Computed values

We ran r²SCAN+rVV10 on a free-standing (111) film of 8 cation layers cut from polar orthorhombic (Pca21) HfO2 (polar axis c, with 4 H2O taken up on each face and 1 × (H⁺ taken off on the positive face and H⁺ added on the negative face) per 45 Å² cell) (remark: not checked against measurements) and found that its mean metal–ligand bond distance ⟨d⟩ in metal layer 1 numbered from the positive polar face is 2.137 Å, its mean metal–ligand bond distance ⟨d⟩ in metal layer 2 numbered from the positive polar face is 2.130 Å, its mean metal–ligand bond distance ⟨d⟩ in metal layer 3 numbered from the positive polar face is 2.131 Å, its mean metal–ligand bond distance ⟨d⟩ in metal layer 4 numbered from the positive polar face is 2.131 Å, its mean metal–ligand bond distance ⟨d⟩ in metal layer 5 numbered from the positive polar face is 2.131 Å and its mean metal–ligand bond distance ⟨d⟩ in metal layer 6 numbered from the positive polar face is 2.131 Å.